LaTeO3F (P-1) was studied in r2SCAN, where its lattice constant a equals 4.633 Å, its lattice constant b equals 6.932 Å, its lattice constant c equals 7.396 Å, its density equals 4.729 g/cm³, its mean distance to the nearest neighbour equals 2.027 Å and its shortest distance from Te to its first shell of neighbours equals 1.847 Å.
La6IrO12 (R-3) (under uniaxial strain of +1.6% in the [0001] direction) was studied in r2SCAN, where its largest spin moment on one atom equals 1.401 μB, its energy relative to the unstrained cell equals 1.917 meV/atom and its uniaxial stress, positive in tension equals 2.338 GPa.
Within HSE06, YHf2N3 (P-3m1) (remark: without LO-TO splitting) is found to have a highest zone-center phonon of 531 cm⁻¹.
PtAg3 (Pm-3m) (+1% uniaxial strain along [001]) was studied in HSE06 (remark: without LO-TO splitting), where its highest zone-center phonon equals 173 cm⁻¹.